Calculated properties

crystal  system  method  remark  result
HCl adsorbed on α-cristobalite SiO2(101) with 4.9 F per nm²  coverage 0.61 per nm², intact  CCSD(T)-corrected RPA+rSE//r²SCAN+rVV10  not checked against measurements  adsorbate binding energy E_b (more negative = stronger binding) -0.19 eV
MeSH adsorbed on bare NiAl(110)  adsorbed without dissociation, 1.08/nm²  rev-vdW-DF2  the same calculation in r2SCAN+rVV10 missed its lab check  adsorbate binding energy E_b (more negative = stronger binding) -0.67 eV
SiHBr3 adsorbed on Mo(110)  -  RPBE//rev-vdW-DF2  the same calculation in rev-vdW-DF2 missed its lab check; some starts fell apart, so it may be short-lived  adsorption energy ΔE_ads (exothermic negative) 0.32 eV; ΔE_form with HBr, SiH4 and H2 gases as the energy reference -1.73 eV
SiMe4 adsorbed on β-Si3N4(0001) with 6.0 OH and 6.0 NH per nm²  adsorbed without dissociation, 0.67/nm²  ωB97M-V//r²SCAN+rVV10  not checked against measurements; the surface is metastable, as it has a lower form  adsorbate binding energy E_b (more negative = stronger binding) -0.42 eV
oxygen adatom on bare amorphous Al2O3  coverage of 0.90 × 10¹⁴ cm⁻²  RPBE-D3//r²SCAN+rVV10  not checked against measurements; one small patch, and a learned potential made the glass  adsorbate binding energy E_b (more negative = stronger binding) -2.27 eV; adsorption energy relative to ½ O2 0.63 eV
CF2 on fluorinated m-HfO2(-111), surface F density 18.3 × 10¹⁴ cm⁻²  adsorbed without dissociation, 0.76/nm²  RPA+rSE@PBEsol//r²SCAN+rVV10  not checked against measurements; the surface is metastable, as it has a lower form  adsorbate binding energy E_b (more negative = stronger binding) -0.88 eV
SO2 adsorbed on a bare anatase TiO2(101) slab  adsorbed without dissociation, 0.86/nm²  HSE06-D3//r²SCAN+rVV10  not checked against measurements  adsorbate binding energy E_b (more negative = stronger binding) -0.95 eV
NH3 adsorbed on GaN(0001) with 3/4 ML F (three F per four top Ga atoms)  adsorbed without dissociation, 0.95/nm²  HSE06-D3//r²SCAN+rVV10  not checked against measurements; the slab has an unscreened polarization field; a bond of the surface opens  adsorbate binding energy E_b (more negative = stronger binding) -2.65 eV
SiH3I* on Si-terminated C54-TiSi2(111) precovered with 15.4 Si*/nm²  periodic surface cell of 1.36 square nanometres  rev-vdW-DF2  this method missed its lab check on clean surfaces; the layer is metastable  adsorption energy ΔE_ads (exothermic negative) -0.50 eV
chd adsorbed on Al-terminated RuAl(100)  chd: 1,3-cyclohexadiene  RPBE//rev-vdW-DF2  the same calculation in rev-vdW-DF2 missed its lab check  adsorption energy ΔE_ads (exothermic negative) -0.72 eV; E_form using CH4 gas and H2 gas as references 6.54 eV
adsorbed CO2 on Al/Ir-terminated IrAl(110)  -  r²SCAN+rVV10//rev-vdW-DF2  the same calculation in rev-vdW-DF2 missed its lab check  adsorption energy ΔE_ads (exothermic negative) -0.68 eV; ΔE_form with H2O, CH4 and H2 gases as the energy reference 1.65 eV
HF adsorbed on GaAs(100)-(2×2), ending in As-S pairs  adsorbed without dissociation, 0.78/nm²  RPBE-D3//r²SCAN+rVV10  not checked against measurements  adsorbate binding energy E_b (more negative = stronger binding) -0.30 eV
EtOH adsorbed on Si(100)-(2×1), with one F on each dimer atom  adsorbed without dissociation, 0.85/nm²  HSE06-D3//r²SCAN+rVV10  not checked against measurements  adsorbate binding energy E_b (more negative = stronger binding) -0.52 eV
BCl3 adsorbed on bare Pt(111)  coverage 0.94 per nm², intact  r²SCAN+rVV10  this method missed its lab check  adsorbate binding energy E_b (more negative = stronger binding) -1.25 eV
adsorbed NO on Co/Si-terminated CoSi(100)  -  rev-vdW-DF2  this method missed its lab check  adsorption energy ΔE_ads (exothermic negative) -2.54 eV; ΔE_form with NH3, H2O and H2 gases as the energy reference 1.68 eV
SiH2I2 adsorbed on bare CoSi2(111), ending in a Si-Co-Si trilayer  coverage 0.91 per nm², intact  rev-vdW-DF2  not checked against measurements; at best metastable, as a reacted form is lower in r2SCAN+rVV10  adsorbate binding energy E_b (more negative = stronger binding) -0.53 eV
F(ads) on amorphous InGaZnO4, OH coverage 6.9 groups/nm²  coverage of 0.86 × 10¹⁴ cm⁻²  rev-vdW-DF2//r²SCAN+rVV10  not checked against measurements; one small patch, and a learned potential made the glass; the surface is metastable, as it has a lower form  adsorbate binding energy E_b (more negative = stronger binding) -2.65 eV; adsorption energy relative to ½ F2 -1.48 eV
SiH2Cl2 adsorbed on Ni/Si-terminated NiSi(111) precovered with 1.9 acac per nm²  1.54 nm² cell, acac: acetylacetonate  r²SCAN+rVV10//rev-vdW-DF2  the same calculation in rev-vdW-DF2 missed its lab check on clean surfaces  adsorption energy ΔE_ads (exothermic negative) -0.65 eV
atomic I adsorbed on Mo/N-terminated β-Mo2N(001)  -  RPBE//rev-vdW-DF2  the same calculation in rev-vdW-DF2 missed its lab check  adsorption energy ΔE_ads (exothermic negative) -3.06 eV; E_form using HI gas and H2 gas as references -2.02 eV
atomic Cl adsorbed on bare InAs(110)  coverage 0.64 per nm²  HSE06-D3//r²SCAN+rVV10  the same calculation in r2SCAN+rVV10 missed its lab check; the program warned about an electronic state; a self-trapped state could be lower; the gap nearly closes, so it's sensitive to the cell and method  adsorbate binding energy E_b (more negative = stronger binding) -2.25 eV; adsorption energy relative to ½ Cl2 -0.93 eV
SiMe3(OH) adsorbed on Ir(111), with a quarter layer of O in fcc hollows (2×2)  adsorbed without dissociation, 0.98/nm²  rev-vdW-DF2  not checked against measurements  adsorbate binding energy E_b (more negative = stronger binding) -1.01 eV
MeSO3H adsorbed on hydroxylated monoclinic ZrO2(-111), with 4.5 bridging OH per nm²  adsorbed without dissociation, 0.75/nm²  HSE06-D3//r²SCAN+rVV10  not checked against measurements; at best metastable, as a reacted form is lower in r2SCAN+rVV10; a bond of the surface opens  adsorbate binding energy E_b (more negative = stronger binding) -1.43 eV
AlHMe2 adsorbed on Ru(0001), with a full layer of H in fcc hollows  adsorbed without dissociation, 0.99/nm²  rev-vdW-DF2  not checked against measurements; counts from the monomer, though the vapour can be largely dimers; a bond of the surface opens  adsorbate binding energy E_b (more negative = stronger binding) -1.08 eV
Ru(EtCp)2 adsorbed on hydroxylated wurtzite ZnO(10-10), with 3.0 terminal OH, 3.0 bridging OH and 3.0 H2O per nm²  coverage 0.75 per nm², intact  ωB97M-V//r²SCAN+rVV10  not checked against measurements  adsorbate binding energy E_b (more negative = stronger binding) -0.98 eV
tmeda adsorbed on Ni(111)  tmeda: tetramethylethylenediamine  r²SCAN+rVV10//rev-vdW-DF2  the same calculation in rev-vdW-DF2 missed its lab check  adsorption energy ΔE_ads (exothermic negative) -1.92 eV; ΔE_form with CH4, NH3 and H2 gases as the energy reference 4.56 eV
AlMe2(OiPr) adsorbed on AlN(0001), with NH2 on three in four of the top Al atoms and NH3 on the rest  coverage 1.00 per nm², intact  r²SCAN+rVV10  not checked against measurements; the slab has an unscreened polarization field; counts from the monomer, though the vapour can be largely dimers  adsorbate binding energy E_b (more negative = stronger binding) -1.54 eV
BCl3 on the 2×1 Ge(100) surface, each dimer half OH- and half H-terminated, with the OH ends all on one side of the row  adsorbed without dissociation, 0.78/nm²  ωB97M-V//r²SCAN+rVV10  not checked against measurements; at best metastable, as a reacted form is lower in r2SCAN+rVV10  adsorbate binding energy E_b (more negative = stronger binding) -1.57 eV
HCN adsorbed on CN-precovered Rh(111) with 2.0 CN per nm²  periodic surface cell of 1.01 square nanometres  rev-vdW-DF2  this method missed its lab check on clean surfaces  adsorption energy ΔE_ads (exothermic negative) -1.47 eV; change in E_ads with respect to the pristine surface (positive = less strongly bound) 0.07 eV
NH3 on the bare (11-20) face of 4H-SiC  adsorbed without dissociation, 0.93/nm²  RPA+rSE@PBEsol//r²SCAN+rVV10  this method missed its lab check  adsorbate binding energy E_b (more negative = stronger binding) -2.22 eV
adsorbed C2H2 on N/Ti-terminated TiN(100)  -  rev-vdW-DF2  this method missed its lab check  adsorption energy ΔE_ads (exothermic negative) -0.70 eV; E_form using CH4 gas and H2 gas as references 3.81 eV
HCHO adsorbed on Ni-terminated δ-Ni2Si(100) (axes b < a < c)  -  RPBE//rev-vdW-DF2  the same calculation in rev-vdW-DF2 missed its lab check  adsorption energy ΔE_ads (exothermic negative) -0.44 eV; ΔE_form with CH4, H2O and H2 gases as the energy reference 1.93 eV
InMe3 adsorbed on fluorinated bixbyite Y2O3(111), with 3.1 bridging F per nm²  adsorbed without dissociation, 0.52/nm²  HSE06-D3//r²SCAN+rVV10  not checked against measurements  adsorbate binding energy E_b (more negative = stronger binding) -1.90 eV